Computed values

r²SCAN run on V₄Rh₅As₅ (I4̄) finished: electron eff. mass (ab plane) = 1.5 m_e, electron m* (∥ c) = 0.67 m_e